DFT results

Crystal & Space group & Case & Functional & Remark & Result \\
\hline
GaLu3O6 & R3 & - & MACE-MPA-0+D3(BJ) (machine-learned potential) & - & shear modulus (Hill average) 69.83 GPa; Young's modulus (Hill average) 183.3 GPa; elastic constant C11 289.5 GPa; elastic constant C12 148.3 GPa; elastic constant C13 105.6 GPa; elastic constant C33 205.2 GPa \\
rhombohedral ordered In0.5GaAl0.5O3 & R3 & Cd replacing In, 1 in 4 & GGA-PBE & - & lattice constant a 5.140 Å; lattice constant c 13.84 Å; mean distance from the doped site to its 6 nearest neighbours 2.276 Å; change in volume per atom 0.488 % \\
tetragonal CrTiN2 (110) & P4/mmm & 4.2 Å film & GGA-PBEsol & - & magnetic moment 0.51 μB per atom \\
Cu2Sb-type manganese aluminum germanide (100) & P4/nmm & 5.8 Å film & rVV10 & doubtful: it includes the strain energy of another functional's geometry & surface energy 1.52 J/m² \\
orthorhombic hafnium germanate (100) & Cmmm & 12.9 Å film & DFT-LDA & - & surface energy 1.19 J/m² \\
rhombohedral SnPbSTe & R3m & - & MACE-MPA-0 (machine-learned potential) & doubtful: the cell is unstable against strain in DFT & elastic constant C44 12.90 GPa; Poisson's ratio (Hill average) 0.296; longitudinal speed of sound in a polycrystal 2.596 km/s; transverse speed of sound in a polycrystal 1.399 km/s; elastic Debye temperature 148.7 K \\
K2TaNbO6 & R3m & Hf substituting for Nb, 1 in 4 & GGA-PBE & doubtful & net spin moment of the cell 0.314 μB; largest spin moment on one atom 0.024 μB \\
full-Heusler Pd2LiGe (110) & - & 10.6 Å film & WC & - & work function 4.20 eV \\